First-principles data

1. reaction [Ga(H₂O)₆]³⁺ + C₂H₇NO ⇌ [Ga(C₂H₇NO)(H₂O)₄]³⁺ + 2 H₂O in aqueous solution, ligand, in any protonation state: ethanolamine: ωB97M-V/C-PCM//B3LYP-D4 with no outer waters (remark: the same calculation in ωB97M-V/SMD missed its lab check) common logarithm of the equilibrium binding constant at 25 °C 12.7
2. the reaction HCHO* → CH2* + O* on Ir(111) precovered with 13.6 F per nm², 1.03 nm² cell: harmonic transition-state theory on optB88-vdW//rev-vdW-DF2 (remark: the same calculation in rev-vdW-DF2 missed its lab check on clean surfaces' barriers; the barrier may be too high, as the path starts above the reactants' lowest state) lg(k_fwd/s⁻¹) at 200 °C -4.0, lg(k_fwd/s⁻¹) at 300 °C -1.1, lg(k_fwd/s⁻¹) at 400 °C 0.9, log₁₀(k_−1/s⁻¹), reverse step, per site with θ = 1 for each reacting adsorbate, T = 300 °C 11.3
3. a parallel bilayer of WS2 on MoS2 in AbA CaC stacking, sites lettered from the bottom, anions in capitals, strained to a common lattice, doped by two symmetric gates, carriers at 300 K, atoms held fixed, steps are vacuum above minus below, each extrapolated to the plane midway between the outermost atoms: r2SCAN+rVV10 (remark: this method missed its lab check) step in electrostatic potential with 3×10¹³ excess electrons per cm² 320.6 mV
4. Si(100)-(2×1):H,OH (one OH and one H per dimer, every OH on the same side of the row) after substituting Cl for 0.8 OH per nm², reaction OH(surface) + HCl(g) → Cl(surface) + H2O(g), 1.18 nm² surface cell: RPBE//r2SCAN+rVV10 (remark: r2SCAN+rVV10 missed its lab check on metals) mean reaction energy between zero coverage and this coverage -0.19 eV
5. CCC adsorbed on Ru/Si-terminated CsCl-type RuSi(110): optB88-vdW//rev-vdW-DF2 (remark: the same calculation in rev-vdW-DF2 missed its lab check) formation energy relative to CH₄(g) and H₂(g) 6.30 eV
6. the 180° domain wall on (010) in polar orthorhombic (Pca21) HfO2, with the tetragonal pattern reversed and the polar layers in register, which is locally Pbca, strained across the polar axis by 0% along a and -1.5% along b: HSE06 on r2SCAN+rVV10 geometries (remark: not checked against measurements) areal energy density of the domain wall -34.5 mJ/m², domain-wall migration barrier for a one-step move of the whole wall, oxygen crossing the cation plane 250.3 mJ/m²
7. a-SiOₓ (x = 1.5, Si₄₄O₆₆ model), reaction Si-Si + H2O → Si-OH + H-Si of one molecule with one Si-Si bond, at one 2.42 Å bond picked for a low transition state and for a low product, with the attacked Si bonded to 2 O and 2 Si, and the leaving Si to 2 O and 2 Si at angles of 102°, 111° and 117° to the bond: PBE0-D3(BJ) on r2SCAN+rVV10 geometries (remark: not checked against measurements; the glass is a bond-switching model) pre-reactive complex energy relative to the separated reactants (free molecule and empty glass) -0.25 eV
8. loss of one H atom from adsorbed RuO₃(OH) to the surface, forming RuO₄* and H*, on Al-terminated RuAl(100): RPBE//rev-vdW-DF2 (remark: this method puts whole depositions too far uphill; the surface itself rearranges) Δ_rE for separately adsorbed species 0.54 eV
9. isolated neutral Mn–Xe atom pair, lowest-energy electronic solution found, vs. two non-interacting atoms: scalar-relativistic PBE0 (remark: not checked against measurements) interaction energy ΔE_int at 3.5 Å 0.097 eV, interaction energy ΔE_int at 3.75 Å 0.042 eV
10. dehydrated amorphous SiO₂ with strained, exposed Si sites and 1.4 free OH/nm², surface Si atom (bonded to 3 O, and to O of the adsorbate; 0.9 Å below the adsorbate-free surface's top heavy atom) beside reacted H2O (split into OH (on Si) and H (on O)), adsorbed at an areal density of 0.69/nm²: r2SCAN on r2SCAN+rVV10 geometries (remark: one small patch, and a learned potential made the glass; the surface is metastable, as it has a lower form; other products may be lower) Si Bader charge (ground state) 3.21 e, net Bader charge of the core-ionized silicon atom, core-hole charge included 3.44 e
11. Si2N2O in Cmc21, N on O's site next to interstitial H, charge -1, spin 1/2, about Cs symmetry, nucleus: Si with 1 O at 1.63 Å and 3 N at 1.71 to 1.73 Å, 3.02 Å from the atom with the most spin, mean of 2 alike: r2SCAN on HSE06 geometries (remark: this charge is never the stable one; the isotropic part lacks core polarization) isotropic ²⁹Si hyperfine parameter A_iso -54.1 MHz, silicon-29 dipolar hyperfine coupling constant (A∥ − A_iso)/2 -2.31 MHz
12. AlH(CH₃)* → Al(CH₃)* + H* on Al/Co-terminated CoAl(110): harmonic transition-state theory on optB88-vdW//rev-vdW-DF2 (remark: the same calculation in rev-vdW-DF2 missed its lab check on barriers) log₁₀(k_−1/s⁻¹), reverse step, per site with θ = 1 for each reacting adsorbate, T = 300 °C 12.0